First-principles data

silicon dangling bond with three oxygen back bonds near the interface between SiO2 and Si(001) (model 2), 2.6 Å into the amorphous SiO2 from interface 1, total charge 0, reaction: Si• + NH3 → Si-NH2 + H | HISS (remark: one path at one site in one model; the released atom ends up bonded, not free; an end point may not be fully relaxed; not checked against measurements) | initial-state energy, E_IS, with the lone neutral dangling bond and NH3 in the gas phase as the energy zero: 0.52 eV
threefold-coordinated Si atom (Si_3≡Si•) near the interface of HfO2/SiO2 on Si(001), 0.6 Å into the Si from interface 4, the lower (001) face of Si against SiO2, total charge 0, reaction: Si• + NH3 → Si-NH2 + H | HISS (remark: one path at one site in one model; the bonds that change differ from those named; the released atom ends up bonded, not free; not checked against measurements) | initial-state energy, E_IS, with the lone neutral dangling bond and NH3 in the gas phase as the energy zero: 0.09 eV | relative energy of the transition state (zero: separated neutral dangling bond and NH3 gas molecule): 1.66 eV
trivalent silicon defect bonded to three carbon atoms near the interface of SiO2 on the polar faces of 4H-SiC, 0.8 Å into the 4H-SiC from interface 1, the Si face, (0001), of 4H-SiC against SiO2, total charge 0, reaction: Si• + NH3 → Si-NH2 + H | HISS (remark: one path at one site in one model; an end point may not be fully relaxed; the path dips below its start; not checked against measurements) | initial-state energy, E_IS, with the lone neutral dangling bond and NH3 in the gas phase as the energy zero: 0.31 eV